First-principles data

vdW-DF3-opt2 gives the (110) surface of monoclinic bismuth pyrotitanate (Bi2Ti2O7) in C2/m, monoclinic (thickness t = 11.2 Å) (remark: doubtful: it includes the strain energy of another functional's geometry) a surface energy per unit area of 0.66 J m⁻².
r²SCAN predicts that Ti substituting for Ca in Ca3Bi2Sb in P63/mcm (8.33% Ti) (remark: doubtful: the k-mesh, or the interpolation on it, may be too coarse) has a cell parameter a of 8.264 Å, a unit-cell edge length c of 6.707 Å, a ⟨d_NN⟩ (dopant site, 6-fold coordination) of 2.983 Å and a relative variation of the volume per atom of -3.247 %.
HSE06 predicts that the (11-20) surface of Y3ScC2Se2 in P3m1 (9.1 Å film) has an electron affinity χ of 3.26 eV.
PBEsol predicts that a neutral Ga vacancy (site 1 of 2) in Y3In3Ga2N8 in Pm (32-atom cell) has a net spin magnetic moment per cell of 1 μB and a maximum atom-resolved spin moment of 0.539 μB.
r²SCAN-L gives As substituting for Si in Sc3PdAl3Si2 in P31m (1 in 6) (remark: doubtful: the average over energy may be far from the value at the Fermi level itself, and can even change the other way) a N(E) within ~0.4 eV of E_F of 0.457 states/eV per atom.
r²SCAN+D3(BJ) predicts that monoclinic MgScNb2N4 in P2/m, monoclinic has a N(E) within ~0.4 eV of E_F of 0.337 states/eV per atom.
PET-OMat-S (machine-learned potential) gives orthorhombic GaInAs2 in Pmc2_1, orthorhombic a mean atomic volume of 26.6 A^3/atom.
r²SCAN+D3(BJ) predicts that a sheet of MoTe2 in P21/m (2 layers) has a cleavage energy E_cl of 0.43 J m⁻².
PBEsol gives the (110) surface of tetragonal La5YAg4 in P4/mmm, tetragonal (thickness t = 10.6 Å) a surface energy per unit area of 0.86 J m⁻².
r²SCAN gives a Vac_Ba⁰ center (site 1 of 2) in trigonal Ba3Hf2ZrO9 in P-3m1, trigonal (vs. pure elements, 45 atoms/cell) a formation energy E_f of 9.52 eV.
r²SCAN gives the (100) surface of tetragonal YMnPdSi2 in I-4m2, tetragonal (thickness t = 8.0 Å) a magnetic moment of 0.80 μB/atom.
r²SCAN+SOC gives the (100) surface of orthorhombic NbWMo2 in Immm, orthorhombic (thickness t = 7.9 Å) a vacuum work function of 3.99 eV.
PBEsol predicts that Zn substituting for Al in NiCu2Al in P4/mmm (12.5% Zn) has a N(E) within ~0.4 eV of E_F of 0.406 states/eV per atom.
mBEEF predicts that the (100) surface of NaBaAgSnSe4 in I-4 (7.4 Å film) (remark: doubtful: it includes the strain energy of another functional's geometry) has a surface energy per unit area of 0.21 J m⁻².
LDA+SOC gives the (111) surface of alpha′-Ag3In (thickness t = 4.8 Å) (remark: doubtful: the k-mesh, or the interpolation on it, may be too coarse) a N(E) within ~0.2 eV of E_F of 0.161 states/eV per atom.
r²SCAN gives a (100) film of platinum monoboride (PtB) (t ≈ 8 Å, outermost Pt atoms replaced with Ni) (remark: doubtful) a N(E) within ~0.2 eV of E_F of 0.298 states/eV per atom.
PBEsol predicts that a Cr_Mo center in trigonal molybdenum mononitride (MoN) in P3m1, trigonal (substituted fraction x = 1/18) has a N(E) within ~0.4 eV of E_F of 0.548 states/eV per atom, a spin polarization P close to the Fermi level of 3.66 %, a net spin magnetic moment per cell of 1.37 μB and a maximum atom-resolved spin moment of 1.350 μB.
PBEsol gives La3MnGaS7 in P63 (remark: not the ground state) a magnetic moment of 0.42 μB/atom.
r²SCAN+D3(BJ) gives an As_S center (site 4 of 4) in orthorhombic Ta2WMoS8 in Imm2, orthorhombic (substituted fraction x = 1/16) a substitution energy of 2.06 eV.
LAK predicts that M-type lutetium tantalate in C2/c, monoclinic (remark: doubtful: it includes the strain energy of another functional's geometry) has an E_f of -3.62 eV/atom.
HISS predicts that orthorhombic Ca2AuGa in Amm2, orthorhombic has a calculated energy band gap of 0.00 eV.
r²SCAN+D3(BJ) gives a Sb_S center (site 2 of 4) in trigonal Hf3SnS4Se4 in P3m1, trigonal (substituted fraction x = 1/12) a calculated width of the largest electronic gap close to E_F of 0.202 eV and a calculated energy gap between occupied and unoccupied states of 0.000 eV.
vdW-DF3-opt1 predicts that tetragonal Ta4Ru5Zn in P4/mmm, tetragonal (remark: doubtful) has a N(E) within ~0.2 eV of E_F of 0.853 states/eV per atom.
PBEsol predicts that Ti5GeSb2 in C2/c has a N(E) within ~0.4 eV of E_F of 0.875 states/eV per atom.
r²SCAN predicts that a Vac_Ba⁰ center in hexagonal Ba2AgAuAs2 in P-6m2, hexagonal (24 atoms/cell) has a N(E) within ~0.4 eV of E_F of 0.331 states/eV per atom.
PBEsol gives a Zr_Fe center (next to 8 Fe) in D03 Fe3Ga (substituted fraction x = 1/24) a substitution energy of -0.06 eV.
r²SCAN gives Si substituting for Al (next to 6 Al and 8 Ru) in Ru3AuAl4 in Pmmm (1 in 16) a substitution energy of 0.27 eV.
r²SCAN gives trigonal Nb3CrAl2C2 in P3m1, trigonal a N(E) within ~0.2 eV of E_F of 0.393 states/eV per atom, an arithmetic mean of the Voigt and Reuss shear moduli of 120.9 GPa, an aggregate Young's modulus Y (VRH) of 298.0 GPa, an elastic constant C11 of 331.9 GPa, an elastic constant C12 of 103.4 GPa and an elastic constant C13 of 124.0 GPa.
LAK predicts that trigonal In3AlGa2As3Sb3 in P31m, trigonal has an E_f of -0.36 eV/atom.
vdW-DF gives an Ag_i⁰ center in monoclinic KAgCl3 in C2/c, monoclinic (30 atoms/cell) (remark: doubtful) a net spin magnetic moment per cell of 0.005 μB and a maximum atom-resolved spin moment of 0.002 μB.
HSE03 gives tetragonal NiAu3 in P4/mmm, tetragonal a N(E) within ~0.2 eV of E_F of 0.362 states/eV per atom and a mean Fermi speed of 7.037 10⁵ m/s.
r²SCAN gives a Vac_C⁰ center in rhombohedral Sc2CS in R-3m, rhombohedral (28 atoms/cell) a N(E) within ~0.4 eV of E_F of 0.212 states/eV per atom.